Calculated properties

PBEsol predicts that the band of the Al-F stretch of F bonded to Al (the lower in wavenumber of 2 such; 2 modes per cell) on amorphous Al₂O₃ with 7.2 F atoms/nm² (1.1 nm² per periodic cell) (remark: such values missed their lab check in r2SCAN+rVV10; one small patch, and a learned potential made the glass) has an intensity-weighted mean harmonic frequency of 832 cm⁻¹.